[LDA] Ba2Zn2SiSn [P-6m2], (11-20) face, 4.5 Å slab: E_vac − E_CBM = 2.07 eV
[mBEEF] AgAlS2 [Pna21], (010) face, 7.9 Å slab: E_vac − E_CBM = 3.67 eV
[r2SCAN+D3(BJ)] RhBr3 [C2/m], 2D form, layer count 3: E_vac − E_CBM = 4.78 eV
[r²SCAN] PbSnSe2 [Cmmm], (001) face, 15.1 Å slab: E_vac − E_CBM = 3.65 eV
[HISS+SOC] ScZrTaO6 [P42nm], (100) face, 9.6 Å slab: E_vac − E_CBM = 3.50 eV
[r2SCAN+rVV10] Bi3SbS2Te4 [Pm], sheet, 1 layer (remark: doubtful): E_vac − E_CBM = 4.47 eV
[r²SCAN] BaMgAsH [P4/nmm], (101) face, 11.9 Å slab: E_vac − E_CBM = 3.03 eV
[vdW-DF2] Hf4ZrS8Te2 [C2/m], 2D form, thickness 1 layer: E_vac − E_CBM = 5.09 eV
[LDA] Cd2Hg3S2Te3 [R3m], (11-20) surface, 8.8 Å film: E_vac − E_CBM = 4.59 eV
[BEEF-vdW] AcZn2VN4 [I-42m], (100) surface, 13.4 Å film: E_vac − E_CBM = 4.53 eV
[HSE03] PbZrF6, film with its surfaces parallel to the (110) planes, ~9 Å thick, outermost F replaced by Cl: E_vac − E_CBM = 3.28 eV
[r²SCAN] Ga3Al2N2As3 [R3m], (11-20) face, 3.7 Å slab: E_vac − E_CBM = 3.17 eV
[PBEsol] SnBiSbTe4, 2D form: E_vac − E_CBM = 4.34 eV
[rev-vdW-DF2] Sr2In2O5, film with its surfaces parallel to the (100) planes, ≈14-Å-thick layer with the outermost Sr substituted by Pb, indices in the ordered crystal's lattice basis: E_vac − E_CBM = 3.29 eV
[HSE06] Hf2SSe3, Te substituting for Se (site 1 of 3) in a sheet, 1 in 18: E_vac − E_CBM = 4.84 eV
[TM] Sc2Se2Te [Immm], (100) face, 7.8 Å slab: E_vac − E_CBM = 3.96 eV
[r²SCAN] Y2ScIn3Se6 [C2/m], (010) surface, 12.0 Å film: E_vac − E_CBM = 2.91 eV
[HSE06] InAl4P2As3 [Imm2], (100) face, 6.0 Å slab: E_vac − E_CBM = 4.85 eV
[HISS] Bi2O2Se [C2/c], (001) face, 5.7 Å slab: E_vac − E_CBM = 3.78 eV
[r²SCAN] BaSiTe3 [P-1], (100) face, 16.9 Å slab: E_vac − E_CBM = 3.42 eV
[r2SCAN+D3(BJ)-ATM] SrMg2O3 [Immm], (100) face, 6.7 Å slab: E_vac − E_CBM = 1.81 eV
[HISS] SrS3 [Aea2], (100) surface, 6.7 Å film: E_vac − E_CBM = 2.92 eV
[r²SCAN] PdBiTe [P213], (001) surface, 6.6 Å film: E_vac − E_CBM = 4.29 eV
[PBEsol] Sr2CdO3 [P-3m1], (10-10) face, 6.1 Å slab (remark: doubtful: the cells may differ in a second way, such as a distortion that only some of them made, so their differences needn't come from the stated change): E_vac − E_CBM = 2.85 eV
[PBEsol+D3(BJ)] ordered Sn0.5Ge0.5 [P21], (100) face, 12.6 Å layer with hydrogen surface passivation: E_vac − E_CBM = 4.17 eV
[HSE06] Hf2SnSe6, 2D form: E_vac − E_CBM = 5.51 eV
[r²SCAN] Cd3S2Te [Fdd2], (010) face, 12.8 Å slab: E_vac − E_CBM = 4.22 eV
[HSE06] ordered PbS0.75Se0.25 [Pmmn], (010) face, 9.0 Å slab: E_vac − E_CBM = 3.32 eV
[LDA+U] KUF6 [R-3], (11-20) face, 3.8 Å slab: E_vac − E_CBM = 4.52 eV
[r²SCAN] AuInTe2 [I-42m], (001) surface, 13.8 Å film: E_vac − E_CBM = 4.17 eV
[r²SCAN] Cs4TeHI [I4mm], (100) surface, 5.6 Å film: E_vac − E_CBM = 0.57 eV
[PBEsol] Y2ScN3 [Immm], (010) face, 7.1 Å slab: E_vac − E_CBM = 3.12 eV